DFT results

When the recoil ejection of HfCl from the surface of aminated monoclinic HfO2(001), with 3.8 bridging NH2 and 3.8 bridging OH per nm², then modified (added HCl: 1.9 per nm²) (25.11 eV outward normal kick, whole HfCl moiety with shared ligands, anchored by 6 Hf-O and 1 Cl-Hf bonds, Hf 3.18 Å below the highest atom, 1.06 nm² cell, 0 K, 1 trajectory) is calculated with r²SCAN molecular dynamics (remark: may be off, as the trajectory didn't conserve energy well), the gain in potential energy (at 369.41 fs) is 18.63 eV, the gain in potential energy (at 423.79 fs) is 18.31 eV and the gain in potential energy (at 479.97 fs) is 17.70 eV.

When the recoil ejection of H from the surface of hydroxylated β-Ga2O3(010), with 5.8 terminal OH and 5.8 bridging OH per nm² (1.37 nm² slab at 0 K, outermost H with 1 bond to substrate O, launched at 5.703 eV along the outward normal, single run) is calculated with r²SCAN molecular dynamics, the gain in potential energy (at 1.79 fs) is 2.53 eV, the gain in potential energy (at 4.55 fs) is 4.56 eV, the gain in potential energy (at 9.21 fs) is 5.17 eV, the gain in potential energy (at 15.95 fs) is 5.37 eV and the gain in potential energy (at 23.96 fs) is 5.42 eV.

We ran r²SCAN molecular dynamics on one impact of a neutral 25 eV Ar atom on a-SiO₂ bearing 4.1 Si–CH₃ groups per nm² (polar angle 0°, incoming line 0.98 Å from H (1.2 Å above top) and 1.54 Å from H (1.4 Å above top), 0 K substrate, depths below the host's highest atom, negative above it) (remark: the total energy wasn't well conserved; one trajectory, not a mean; a learned potential made the glass) and found that its gain in potential energy (at 1.2 fs) is 0.00 eV, its gain in potential energy (at 7.1 fs) is 0.24 eV, its gain in potential energy (at 13.1 fs) is 1.59 eV, its gain in potential energy (at 19.4 fs) is 4.50 eV, its gain in potential energy (at 26.3 fs) is 7.68 eV and its gain in potential energy (at 34.9 fs) is 7.93 eV.

We ran r²SCAN molecular dynamics on one impact of a neutral 50 eV Ar atom on clean (110) surface of tungsten (θi = 30° from the normal, impact parameters b1 = 1.73 Å and b2 = 0.96 Å (both top-layer W), Ts = 0 K, depth = 0 at the topmost host atom, negative above) (remark: one trajectory, not a mean) and found that its gain in potential energy (at 26.8 fs) is 24.83 eV, its gain in potential energy (at 29.2 fs) is 33.30 eV, its gain in potential energy (at 43 fs) is 9.13 eV, its gain in potential energy (at 57.1 fs) is 13.34 eV, its gain in potential energy (at 77 fs) is 14.48 eV and its gain in potential energy (at 90.1 fs) is 13.56 eV.

When one impact of a neutral 25 eV Ar atom on clean MgO(100) (incident along the normal, aimed at a point 0.1 Å from the highest Mg atom, on a line that passes 0.10 Å from Mg at the top and 0.09 Å from O 2.1 Å below the top, slab at 0 K, depths below the host's highest atom, negative above it) is calculated with r²SCAN molecular dynamics (remark: the total energy wasn't well conserved; one trajectory, not a mean), the gain in potential energy (at 61.1 fs) is 16.24 eV, the gain in potential energy (at 83.2 fs) is 12.39 eV, the gain in potential energy (at 100.2 fs) is 10.06 eV, the gain in potential energy (at 115.2 fs) is 9.46 eV, the gain in potential energy (at 130.1 fs) is 8.80 eV and the gain in potential energy (at 145.1 fs) is 8.68 eV.

When one impact of a neutral 25 eV Cl atom on unterminated amorphous InGaZnO₄ (normally incident, aimed 0.86 Å from O at depth 2.0 Å and 1.02 Å from Zn at depth 2.0 Å, substrate temperature 0 K, depths relative to the highest substrate atom, negative above it) is calculated with r²SCAN molecular dynamics (remark: one trajectory, not a mean; a learned potential made the glass), the gain in potential energy (at 0.8 fs) is -0.19 eV, the gain in potential energy (at 6.1 fs) is -0.38 eV, the gain in potential energy (at 11.5 fs) is -0.75 eV, the gain in potential energy (at 16.8 fs) is -0.28 eV, the gain in potential energy (at 22.5 fs) is 7.49 eV and the gain in potential energy (at 25.6 fs) is 12.25 eV.

When one impact of a neutral 25 eV Ar atom on clean (0001) surface of ruthenium (normal impact, in-plane distance from the aim point 0.77 Å for outermost-layer Ru and 1.30 Å for Ru at depth 2.0 Å, sample at 0 K, depths referenced to the topmost host atom, negative outward) is calculated with r²SCAN molecular dynamics (remark: one trajectory, not a mean), the gain in potential energy (at 147.8 fs) is 8.41 eV and the gain in potential energy (at 273.8 fs) is 5.34 eV.

When one impact of a neutral 25 eV He atom on structurally rearranged amorphous Si₃N₄ surface bearing NH₂ and NH groups (normal incidence, aimed 0.1 Å from the highest Si atom, on a line passing 0.60 Å from H 0.7 Å above the top and 0.66 Å from N at the top, slab at 0 K, depth measured below the host's highest atom, negative above it) is calculated with r²SCAN molecular dynamics (remark: one trajectory, not a mean; a learned potential made the glass), the gain in potential energy (at 0.4 fs) is 0.00 eV, the gain in potential energy (at 2.2 fs) is 0.03 eV, the gain in potential energy (at 4.1 fs) is 0.32 eV, the gain in potential energy (at 6 fs) is 2.79 eV, the gain in potential energy (at 8.2 fs) is 10.45 eV and the gain in potential energy (at 8.8 fs) is 10.70 eV.

We ran r²SCAN molecular dynamics on one impact of a neutral 5 eV Cl atom on freestanding 1LG (incident along the normal, aimed at a point 0.1 Å from the highest C atom, on a line that passes 0.10 Å from C at the top and 1.36 Å from C at the top, slab at 0 K, depths below the host's highest atom, negative above it) (remark: one trajectory, not a mean) and found that its gain in potential energy (at 104.2 fs) is 1.55 eV and its gain in potential energy (at 145.7 fs) is 2.50 eV.

When the recoil ejection of Cu from the surface of initially clean Cu(100) with 3.9 Cl atoms added per nm² (single MD trajectory, 5.417 eV outward normal recoil of Cu (8 Cu-Cu, 1 Cu-Cl surface bonds, depth 1.69 Å below the top atom), cell area 1.01 nm², 0 K) is calculated with r²SCAN molecular dynamics, the gain in potential energy (at 14.24 fs) is 0.51 eV, the gain in potential energy (at 26.28 fs) is 1.21 eV, the gain in potential energy (at 42.24 fs) is 1.69 eV, the gain in potential energy (at 60.02 fs) is 2.50 eV, the gain in potential energy (at 80.7 fs) is 3.43 eV and the gain in potential energy (at 105.93 fs) is 4.16 eV.

We ran r²SCAN molecular dynamics on the recoil ejection of O from the surface of O/TiN(100) at a coverage of 11.2 atoms/nm² on the initially bare surface (10.04 eV primary knock-on atom O in the topmost position, 2 O–Ti bonds to the slab, directed along the normal toward vacuum, 0.71 nm² cell, 0 K, one simulation) and found that its gain in potential energy (at 5.01 fs) is 1.41 eV, its gain in potential energy (at 10.73 fs) is 4.13 eV, its gain in potential energy (at 16.65 fs) is 5.91 eV, its gain in potential energy (at 25.47 fs) is 7.12 eV, its gain in potential energy (at 36.48 fs) is 8.06 eV and its gain in potential energy (at 49.93 fs) is 8.41 eV.

When one impact of a neutral 35 eV Ar atom on unsupported ML h-BN (at normal incidence, aimed 0.1 Å from the highest B, flight line 0.10 Å from B and 1.38 Å from N, both in the top level, 0 K slab, depth below the top host atom, with heights above it negative) is calculated with r²SCAN molecular dynamics (remark: one trajectory, not a mean), the gain in potential energy (at 1 fs) is -0.03 eV, the gain in potential energy (at 6 fs) is 0.11 eV, the gain in potential energy (at 11 fs) is 1.44 eV, the gain in potential energy (at 16.3 fs) is 7.70 eV, the gain in potential energy (at 21.1 fs) is 17.39 eV and the gain in potential energy (at 24.5 fs) is 15.91 eV.